DFT (r2SCAN) predicts that recoil-free γ-ray resonance absorption by neptunium-237 in silver neptunium oxide (AgNpO₄) in No. 14 has an isomer shift against NpAl2 (Np) of -73 mm/s.
r2SCAN+rVV10 predicts that the 237Np Mössbauer spectrum of LiBaNpSe3 in Cmcm has an isomer shift against NpAl2 (Np) of 23 mm/s.
r2SCAN+rVV10 predicts that recoil-free γ-ray resonance absorption by neptunium-237 in strontium manganese neptunium selenide (Sr₂MnNpSe₅) in No. 36 has an isomer shift against NpAl2 (Np) of 2 mm/s.
r2SCAN+rVV10 predicts that the 237Np Mössbauer spectrum of K2Li2NpSe4 in C2/m has an isomer shift against NpAl2 (Np) of 0.00 mm/s.
DFT (r2SCAN) gives recoil-free γ-ray resonance absorption by neptunium-237 in strontium calcium neptunium oxide (Sr₂CaNpO₆) in No. 14 an isomer shift against NpAl2 (Np) of -63 mm/s.
DFT (r2SCAN) predicts that the 237Np Mössbauer spectrum of K2NpCl6 in C2/m has an isomer shift against NpAl2 (Np) of -6 mm/s.
DFT (r2SCAN) predicts that recoil-free γ-ray resonance absorption by neptunium-237 in Np(BF₄)₃ in No. 176 has an isomer shift against NpAl2 (Np) of 41 mm/s.
r2SCAN+rVV10 gives recoil-free γ-ray resonance absorption by neptunium-237 in thallium neptunium vanadium selenide (Tl₃Np₂VSe₆) in No. 12 an isomer shift against NpAl2 (Np) of 13 mm/s.
r2SCAN+rVV10 gives recoil-free γ-ray resonance absorption by neptunium-237 in barium neptunium selenide (Ba₂NpSe₄) in No. 55 an isomer shift against NpAl2 (Np) of 0.00 mm/s.
DFT (r2SCAN) predicts that recoil-free γ-ray resonance absorption by neptunium-237 in Tl₂NpTe₂O₈ in No. 2 has an isomer shift against NpAl2 (Np) of -52 mm/s.
r2SCAN+rVV10 predicts that the 237Np Mössbauer spectrum of Cs3La2NpSe6 in C2/m has an isomer shift against NpAl2 (Np) of 24 mm/s.
r2SCAN+rVV10 gives recoil-free γ-ray resonance absorption by neptunium-237 in mercury neptunium chloride (HgNpCl₃) in No. 2 an isomer shift against NpAl2 (Np) of 28 mm/s.